DFT results

Zr in hcp Ru at the symmetric tilt grain boundary with boundary plane (11-22) and rotation axis [1-100], solute on the Ru site 1.2 Å away from the interface plane, boundary area of 0.95 nm² per solute atom by r2SCAN meta-GGA (remark: this method missed its lab check) => E_seg vs. substitutional solute in bulk Ru (E_seg < 0: segregation favored) -0.29 eV